{"formula": "Cu2TiAl", "sg": "#225", "case": "(110)-oriented surface", "xc": "r2SCAN", "work function [eV]": 4.63}
{"formula": "K24Bi7AuCl48", "sg": "P-1", "xc": "HSEsol", "energy of formation [eV per atom]": -1.68}
{"formula": "ZrRh2SnSb2", "sg": "#115", "case": "(001)-oriented surface", "xc": "RPBE", "adsorption energy of H by RPBE [eV]": 0.00}
{"formula": "ErCuO2", "sg": "#141", "xc": "HSE06", "remark": "4f moments left out", "net moment [μB per atom]": 0.00}
{"formula": "Cu4Hf7S16", "sg": "#166", "case": "neutral missing S atom, S-rich conditions", "xc": "r2SCAN+rVV10", "defect formation energy [eV]": 3.04}
{"formula": "GdHS", "sg": "#187", "case": "(11-22)-oriented surface", "xc": "r2SCAN", "ionization potential [eV]": 5.09}
{"formula": "Cu2CdGeSe3S", "sg": "#8", "case": "(001)-oriented surface", "xc": "HSE06, as a correction to r2SCAN+rVV10", "ionisation energy by HSE06 [eV]": 5.29, "electron affinity by HSE06 at the most stable face [eV]": 4.24}
{"formula": "SrRhAl2", "sg": "#63", "case": "elements: metals", "xc": "r2SCAN", "energy of the cheapest swap of two unlike atoms [eV]": 1.90}
{"formula": "Nd2HfBO2N3", "sg": "Pnma", "xc": "r2SCAN", "bulk modulus [GPa]": 171}
{"formula": "Y6Mg6N4Se7Br2F2", "sg": "#12", "case": "(20-3)-oriented surface", "xc": "r2SCAN", "ionization potential [eV]": 4.78}
{"formula": "Zn2Ge3O8", "sg": "#147", "xc": "r2SCAN", "energy of formation [eV per atom]": -1.74}
{"formula": "Cs2SbOF5", "sg": "#8", "xc": "an optimally tuned hybrid (PBE-based)", "tuned share of exact exchange at short range [%]": 28.6, "spread of the Wannier function that it's tuned on [Å²]": 1.68}
{"formula": "BiAlO3", "sg": "Pcca", "xc": "r2SCAN", "bulk modulus [GPa]": 99}
{"formula": "Hf2Os3Ga2", "sg": "#139", "case": "(001)-oriented surface, slab: large", "xc": "BEEF-vdW, on RPBE's structures", "adsorption energy of CO by BEEF-vdW [eV]": -0.69}
{"formula": "RbZr2S4", "sg": "#11", "xc": "r2SCAN", "energy of formation [eV per atom]": -1.86}
{"formula": "ZrWGe4", "sg": "#181", "case": "(11-21)-oriented surface", "xc": "r2SCAN", "surface energy [J/m²]": 1.31}
{"formula": "B2CS", "sg": "#122", "case": "Be incorporated on the B sublattice", "xc": "the study of a defect (r2SCAN, against HSE06's band edges)", "defect's formation energy in mid-gap, under the growth that favours it [eV]": 1.91}
{"formula": "Lu3TaO7", "sg": "P1", "xc": "HSE06", "energy of formation [eV per atom]": -3.49}
{"formula": "Gd5Pb3", "sg": "P63/mcm", "xc": "r2SCAN", "volume [Å³ per atom]": 30.6}
{"formula": "D022 NbPd3", "sg": "#139", "xc": "r2SCAN+rVV10", "shear modulus [GPa]": 91, "Young's modulus [GPa]": 241}
{"formula": "RbBa7Sc4Nb4O24", "sg": "#215", "xc": "r2SCAN", "shear modulus [GPa]": 95, "Young's modulus [GPa]": 237}
{"formula": "Nb3WIr2Pt6", "sg": "Amm2", "xc": "r2SCAN", "calculated band gap [eV]": 0.00}
{"formula": "Cs2Cd3S4", "sg": "#62", "xc": "r2SCAN", "electronic permittivity by r2SCAN": 4.45}
{"formula": "Sb2Si2O7", "sg": "#12", "xc": "r2SCAN", "binding energy of a hydrogen-like acceptor [meV]": 141.6, "orbital radius of a hydrogen-like acceptor [Å]": 3.6, "binding energy of a hydrogen-like donor [meV]": 79.4, "orbital radius of a hydrogen-like donor [Å]": 6.1, "static permittivity that screens a point charge": 15.4}